Simulation summary

formula	symmetry	case	method	remark	result
zincblende CoN	-	under uniaxial strain of -4.5% in the [110] direction, other dimensions fixed	PET-OMAD-S (machine-learned potential)	without LO-TO splitting	highest optical phonon frequency at Γ 680 cm-1
YTiF₆	Fm3̄m	-	LDA	-	V/N 17.0 Å³/atom
MgRh₃B	Pm3̄m	-	vdW-DF3-opt1	-	density of states within about 0.2 eV of the Fermi energy 0.784 states/eV per atom; shear modulus (VRH average) 102.5 GPa; Hill-averaged Young's modulus 261.5 GPa; C11 407.9 GPa; C12 87.51 GPa; C44 75.40 GPa
Sr₃Lu₂O₅Te	P4/mmm	with the lattice vectors of Sr₃Sc₂O₅Te	HSE06	-	calculated band-gap energy 3.07 eV
Ni₃Zn	Pm3̄m	-	OFR2	-	V/N 10.9 Å³/atom
Mg₂HfO₄	C2/m	-	mBJ	-	calculated direct gap Eg,dir 6.111 eV
Ti₄CoPd	Cmmm	-	PBEsol	-	θD from the mean sound velocity 424.9 K
WGe2	I4/mmm	+2% biaxial strain in the (001) plane	PBEsol	-	frequency of the lowest Γ-point optical mode (negative values denote imaginary frequencies) 152.9 cm-1
HgZn3SeTe3	Pmm2	+1.12% shear strain between [100] and [010]	HSE06	-	calculated direct gap Eg,dir 1.219 eV; strain energy Es 0.163 meV per atom; shear stress τ 0.162 GPa
VCo2	Immm	-	PBEsol	-	frequency of the lowest Γ-point optical mode (negative values denote imaginary frequencies) 161.2 cm-1
Ca₂PF	Pmmn	+2% biaxial strain parallel to (001)	HSE06	-	V/N 21.9 Å³/atom
CdBe₄S₂Se₃	Imm2	-	PBEsol	without LO-TO splitting	highest optical phonon frequency at Γ 597 cm-1
RbK₂OCl	P4/mbm	-	v2-sregTM	-	electron effective mass m* 0.39 m_e
MgZnSSe	R3m	pressure: 1 GPa	r²SCAN	-	V/N 22.4 Å³/atom
Ga₃AlAsSb₃	P3m1	-2% strain applied along the [112̄0] axis	LDA	-	V/N 26.3 Å³/atom
Ti4AuAg	P4/mmm	-	r²SCAN	-	V/N 17.0 Å³/atom